Computed values

* Cu3 S6 Sc2 Y1 (No. 62): r2SCAN meta-GGA modulus of rigidity 39 GPa, Young's modulus E 100 GPa
* Al1 B1 Be1 (No. 216), temperature: 300: Boltzmann equation in r2SCAN (remark: without scattering by electrons) Tr(κL)/3 (r2SCAN, T = 300 K) 28.9 W/(m·K), minimum principal component of κph(300 K) from the BTE at the r²SCAN level 28.91 W/(m·K), max-to-min anisotropy ratio of the phonon thermal conductivity at 300 K from r²SCAN BTE calculations 1.00
* Mo2O3N (P21): r2SCAN meta-GGA D_calc 6.36 g/cm³, decomposition energy ΔEd (compound minus competing phases) 63 meV atom⁻¹, energy of cohesion 5.72 eV atom⁻¹, DOS(EF) 0.42 per eV per atom
* Li2CrO3 (C2/m): r2SCAN meta-GGA net magnetization 0.0 μ_B/atom
* Ag1 Cs1 Se1 (No. 194): r2SCAN+rVV10 net magnetization 0.0 μ_B/atom
* Be1 Ca1 Ge1 (No. 187): r2SCAN meta-GGA pressure derivative of the highest zone-centre vibrational frequency 10.26 cm⁻¹ per GPa, Grüneisen parameter γ of the highest Γ-point mode 1.43, dω/dP of the highest Raman-active mode 10.26 cm⁻¹ per GPa, min. mode Gruneisen parameter at Γ (wavenumbers over 50 cm⁻¹) 0.81, bulk modulus from hydrostatic compression 62 GPa, highest Γ-point phonon frequency without LO–TO splitting 443 cm⁻¹
* Al1 As2 Ga1 Si2 (No. 186): r2SCAN+rVV10, without spin-orbit coupling, at 300 K conduction-band density of states effective mass 2.03 m0, valence-band DOS effective mass 1.02 m0
* Co3 N4 Ru1 (No. 215): r2SCAN meta-GGA bulk modulus 195 GPa